{"formula": "α-Al2O3", "sg": "R-3c", "case": "Mn on Al's site, charge +1, spin 3/2, about C3 symmetry, nucleus: Al with 6 O at 1.84 to 2.02 Å, 3.57 Å from the atom with the most spin, mean of 3 alike", "xc": "HSE06", "²⁷Al nuclear quadrupole coupling constant (NQCC) [MHz]": 3.18, "asymmetry of the EFG tensor": 0.17, "integrated spin magnetization in the atom's Voronoi volume [electrons]": 0.002, "local s-channel spin population (PAW-sphere projection) [electrons]": 0.001, "net p-electron spin within the atom's projector augmented-wave sphere [electrons]": 0.001}
{"formula": "aluminum nitride AlN", "case": "substitutional platinum impurity at the aluminum site, charge +2, spin 1/2, about Cs symmetry, nucleus: Al with 4 N at 1.86 to 1.95 Å, 3.23 Å from the atom with the most spin, mean of 2 alike", "xc": "r2SCAN on HSE06 geometries", "²⁷Al nuclear quadrupole coupling constant (NQCC) [MHz]": 6.64, "integrated spin magnetization in the atom's Voronoi volume [electrons]": 0.008}